DFT results

## reaction Ru(C2H5)Cp(CO)2* → Ru(CH3CH)Cp(CO)2* + H* on Ru(0001) precovered with 1.9 (Cp) per nm², A = 1.59 nm²
rev-vdW-DF2 results
d(C–H) at the transition state for the bond being cleaved: 1.51 Å
magnitude of the imaginary vibrational wavenumber at the saddle point, slab kept rigid: 777 cm-1
Q_ads^TS (Bader, net): -1.07 e
zero-point energy correction to the forward activation energy: -0.18 eV